DFT results

RPBE on rescaled r²SCAN geometries gives one H atom captured by the W monovacancy in tungsten disilicide in I4/mmm (remark: not checked against measurements) a common logarithm of the vacancy content per matrix atom that puts half of the H in H–vacancy complexes at 100 °C of -10.0, a common logarithm of the vacancy content per matrix atom that puts half of the H in H–vacancy complexes at 400 °C of -5.8 and a common logarithm of the vacancy content per matrix atom that puts half of the H in H–vacancy complexes at 800 °C of -3.9.
r2SCAN gives one H atom captured by the N monovacancy in N<sub>6</sub>Ta<sub>5</sub> in P6<sub>3</sub>/mcm (remark: not checked against measurements; the real crystal is probably full of vacancies, unlike this ideal one) a common logarithm of the vacancy content per matrix atom that puts half of the H in H–vacancy complexes at 100 °C of -17.6, a common logarithm of the vacancy content per matrix atom that puts half of the H in H–vacancy complexes at 400 °C of -10.0 and a common logarithm of the vacancy content per matrix atom that puts half of the H in H–vacancy complexes at 800 °C of -6.5.
PBEsol on rescaled r²SCAN geometries predicts that H trapped at a vacancy of C in Ti3SiC2 in P63/mmc (remark: not checked against measurements) has a common logarithm of the vacancy content per matrix atom that puts half of the H in H–vacancy complexes at 100 °C of -16.8, a common logarithm of the vacancy content per matrix atom that puts half of the H in H–vacancy complexes at 400 °C of -9.4 and a common logarithm of the vacancy content per matrix atom that puts half of the H in H–vacancy complexes at 800 °C of -5.9.